Compound, Symmetry, System, Method, Result
Al₃InAsSb₃, No. 156, -, r2SCAN, hole mass (harmonic mean over directions) 0.198 m_e
Y₂Si₂O₇ (YDS), No. 227, -1% uniaxial strain parallel to [110], HSE12s, theoretical band gap 7.04 eV
ZnAt₂, No. 186, -, rev-vdW-DF2, energy of formation -0.50 eV/atom
intermetallic VWIr₁₀, No. 44, -, PBEsol, energy of formation -0.24 eV/atom